First-principles data

hydroxyl-covered monoclinic ZrO2(-111) with a bridging OH density of 4.5 × 10¹⁴ cm⁻², surface Zr atom (bonded to 6 O, and to N of the adsorbate; 1.2 Å below the adsorbate-free surface's top heavy atom) beside the adsorbed product of the step O-Zr(NEtMe)3* + H2O → O-Zr(NEtMe)2(OH)* + HNEtMe (earlier: Zr(NEtMe)4 binds at O-H and loses NEtMe as HNEtMe), 0.75 nm⁻² coverage by r2SCAN ΔSCF on r2SCAN+rVV10 geometries (remark: its lab check passed, but had no case like this; its calibration, in a metal, may not carry over; the product may have lower forms; less sure for a transition metal in a compound) => Zr 3d5/2 core-level binding energy (CLBE, from the surface's pre-adsorption vacuum level, aligned to one measured peak) 186.27 eV